Calculated properties

hexagonal Mn3SnBi2 (P6_3/mmc, hexagonal) was studied in DFT-r2SCAN, where its volume equals 23.1 Å³ per atom.